HfC [Fm-3m], Ga on Hf's site
functional: r²SCAN
QTAIM atomic charge q(Ga): 1.37 e
magnetic moment on the Ga atom: 0 μ_B
relaxation volume ΔV_rel: -1.9 Å³
shortest Ga-C interatomic distance: 2.34 angstrom

zinc-blende GaP [F-43m], N on P's site next to a vacancy of Ga, charge -3
functional: r²SCAN
average net Bader charge of 3 gallium atoms at a distance of 2.5 Å from the defect centre: 1.03 e
average net Bader charge of 3 phosphorus atoms at a distance of 2.9 Å from the defect centre: -0.68 e
average net Bader charge of 6 gallium atoms at a distance of 4.0 Å from the defect centre: 0.77 e
average net Bader charge of 3 phosphorus atoms at a distance of 4.7 Å from the defect centre: -0.82 e

zinc-blende GaAs [F-43m], beryllium-vacancy pair (BeGa–VAs), charge +2, atom: Ga with 3 As at 2.39 to 2.40 Å, 3.0 Å from the defect
functional: r²SCAN
ground-state Bader charge of Ga: 0.61 e
defect-induced change in the Bader charge on gallium: -0.06 e